Calculations on B2 WMo (Pm-3m) (+2% biaxial strain in the (001) plane, other dimensions held) with DFT-PBEsol yield a density of states within about 0.2 eV of the Fermi level of 0.538 states/eV per atom, a mean Fermi velocity of 6.090 10⁵ m/s, an energy relative to the unstrained cell of 25.79 meV/atom and a mean in-plane stress, positive in tension of 13.05 GPa.